Calculated properties

Compound  Symmetry  Case  lab value  Method  Remark  Result
MgCdZn2S4  P3m1  (11-20) surface, 7.9 Å film  -  PBE  -  valence band maximum below the vacuum level 6.15 eV
GaAl5N3As3  P3m1  neutral antisite Al on the As sublattice (next to 1 Al and 3 Ga), 48-atom supercell  -  PBE+D4  -  D(E) averaged from about 0.4 eV below to about 0.4 eV above EF 0.089 states/eV per atom
Si5C3  Cm  (010) surface, 6.4 Å film  -  PET-MAD-S 1.6 (machine-learned potential)  -  surface formation energy 1.31 J m-2
Ag(0001) surface  R-3m  d_slab = 7.0 Å  Ag (Fm-3m): mean surface energy 1.1 J/m² (at the melting point)  SCC-DFTB (tight binding)  -  surface formation energy 1.11 J m-2
ordered Cd0.75Hg0.25S0.25Se0.75  R3m  -  -  PET-OMat-S+D3(BJ) (machine-learned potential)  -  C44 12.08 GPa; highest Gamma-point phonon wavenumber of the calculated cell 256.0 cm^-1; ν (Hill average) 0.377; speed of sound (longitudinal, polycrystalline) 3.412 km/s; speed of sound (shear waves, polycrystal) 1.519 km/s; elastic Debye temperature θD 168.1 K
PdNiSi2  P21/m  (001) surface, 11.7 Å film  -  r2SCAN  -  D(E) averaged from about 0.2 eV below to about 0.2 eV above EF 0.378 states/eV per atom
AuSn4  -  (001) film, about 10 Å thick, with Sb for the outermost Sn  -  optB88-vdW  -  work function φ 4.47 eV
RbAu4In2  I4/mcm  neutral antisite In on the Au sublattice, 28-atom cell, μi = μi(pure element)  -  r2SCAN+D4  doubtful: it includes the strain energy of another functional's geometry  energy of formation -0.03 eV
Al2NP  R-3m  -  -  PBE+D3  -  D(E) averaged from about 0.4 eV below to about 0.4 eV above EF 0.198 states/eV per atom
Fe2PtNi(110) surface  Pmmm  d_slab = 4.3 Å  -  WC  -  D(E) averaged from about 0.2 eV below to about 0.2 eV above EF 1.100 states/eV per atom; spin polarization ratio near the Fermi energy -64.91 %; largest atomic spin magnetic moment 2.963 Bohr magnetons
TiNbGa2(110) surface  Pmmm  d_slab = 6.8 Å  -  LDA  -  D(E) averaged from about 0.2 eV below to about 0.2 eV above EF 0.924 states/eV per atom
ScAlN2  P4/mmm  -  -  LDA  -  volume 9.7 A^3/atom
corundum-type In2O3(0001) surface  R-3c  d_slab = 9.7 Å  In2O3 (Ia-3): ionisation energy 8.15 eV  HSE06@PBE  -  valence band maximum below the vacuum level 7.47 eV
ordered Hf0.5Ti0.5S0.5Se1.5  P3m1  As substitutional on Se (site 3 of 3), substitution level 1/12  -  optB88-vdW  -  D(E) averaged from about 0.4 eV below to about 0.4 eV above EF 0.236 states/eV per atom
AuSn2  I4/mmm  (001) surface, 6.5 Å film  -  PBEsol  -  D(E) averaged from about 0.2 eV below to about 0.2 eV above EF 0.505 states/eV per atom
ZnZr2  I4/mmm  neutral interstitial N, 27-atom supercell  -  LDA  -  D(E) averaged from about 0.4 eV below to about 0.4 eV above EF 0.902 states/eV per atom
ordered Si0.5Ge0.25Sn0.25  P-4m2  neutral antisite Ge on the Si sublattice, 32-atom supercell  -  PBEsol  -  average nearest-neighbor outward relaxation at the defect site 0.037 Å; maximum atomic displacement in the host lattice 0.038 Å
Cu4BiSb3S8  Pm  -  -  PET-OMAD-S (machine-learned potential)  -  volume 20.3 A^3/atom
PbSnI2Br2  -  2D form  -  HSEsol  doubtful: it includes the strain energy of another functional's geometry  enthalpy of mixing from the two-dimensional end members PbSnBr4 and PbSnI4 of the same structure type 6.159 meV/atom
ordered Ge0.5Si0.5C  P6_3mc  neutral interstitial O, 32-atom cell, μi = μi(pure element)  -  PW91  doubtful: it includes the strain energy of another functional's geometry  energy of formation 1.11 eV
MnSe2  -  (001) thin film, film thickness ~9 Å  -  PBEsol  not the ground state  work function φ 4.76 eV
hexagonal ReB2  P6_3/mmc  C substitutional on B, substitution level 1/16  -  LDA  doubtful: it includes the strain energy of another functional's geometry  substitution energy 1.48 eV
ordered Mg0.75Cd0.25F2  Cmcm  -  -  HSE06  -  calculated largest Eg near the Fermi energy 7.464 eV; calculated energy gap between occupied and unoccupied states 7.464 eV
ordered Sc0.6In0.2Al0.2N(110) surface  I4mm  d_slab = 4.4 Å  -  LDA  -  surface formation energy 1.26 J m-2